{"formula": "Ga2O8Si2Sr feldspar", "xc": "r2SCAN", "formation energy [eV per atom]": -2.8}
{"formula": "CFe2Ga2La", "sg": "P4/mmm", "xc": "r2SCAN", "formation energy [eV per atom]": -0.2}
{"formula": "MnV2", "sg": "Cmcm", "xc": "r2SCAN", "formation energy [eV per atom]": -0.1}
{"formula": "SnGeSe2", "sg": "P21/m", "xc": "r²SCAN+rVV10", "formation energy [eV per atom]": -0.3}
{"formula": "CeAuAl3", "sg": "I4mm", "xc": "r2SCAN", "formation energy [eV per atom]": -0.7}
{"formula": "KNaCeF6", "sg": "P-3", "xc": "r2SCAN", "formation energy [eV per atom]": -3.6}
{"formula": "O4Pt", "sg": "C2/m", "xc": "r²SCAN+rVV10", "formation energy [eV per atom]": -0.4}
{"formula": "CuMg6O8Zn", "sg": "P4/mmm", "xc": "r2SCAN", "formation energy [eV per atom]": -2.5}
{"formula": "CsS3U", "sg": "Pm-3m", "xc": "r²SCAN+rVV10", "formation energy [eV per atom]": -1.7}
{"formula": "Au4GaGe", "sg": "P4/mmm", "xc": "r2SCAN", "formation energy [eV per atom]": 0.0}
{"formula": "BrCl3H2Tm2", "sg": "P3m1", "xc": "r²SCAN+rVV10", "formation energy [eV per atom]": -2.0}
{"formula": "Fe4Ni8Y", "sg": "I4/mmm", "xc": "r2SCAN", "formation energy [eV per atom]": -0.1}
{"formula": "GaNiPu", "sg": "P-62m", "xc": "r2SCAN", "formation energy [eV per atom]": -0.5}
{"formula": "BiPu3Rb3S8", "sg": "R-3m", "xc": "r²SCAN+rVV10", "formation energy [eV per atom]": -1.7}
{"formula": "CNiZr2", "sg": "Cmcm", "xc": "r2SCAN", "formation energy [eV per atom]": -0.7}
{"formula": "C14H16N2NiO6", "sg": "P21/c", "xc": "r²SCAN+rVV10", "formation energy [eV per atom]": -0.4}
{"formula": "NbTi", "sg": "P21/m", "xc": "r2SCAN", "formation energy [eV per atom]": 0.0}
{"formula": "Ca3Cu2Ga7", "sg": "R-3m", "xc": "r2SCAN", "formation energy [eV per atom]": -0.4}
{"formula": "FeMn3Pd12", "sg": "P4/mmm", "xc": "r2SCAN", "formation energy [eV per atom]": -0.3}
{"formula": "BCCl2NSr3", "sg": "Pnma", "xc": "r2SCAN", "formation energy [eV per atom]": -1.6}
{"formula": "Zr2Au3Ga", "sg": "Fmmm", "xc": "r2SCAN", "formation energy [eV per atom]": -0.6}
{"formula": "Bi2O24P6V3", "sg": "P1", "xc": "r²SCAN+U", "formation energy [eV per atom]": -2.3}
{"formula": "RuSiSm", "sg": "P4/nmm", "xc": "r2SCAN", "formation energy [eV per atom]": -0.9}
{"formula": "AtBr5Li6", "sg": "C2/m", "xc": "r2SCAN", "formation energy [eV per atom]": -1.6}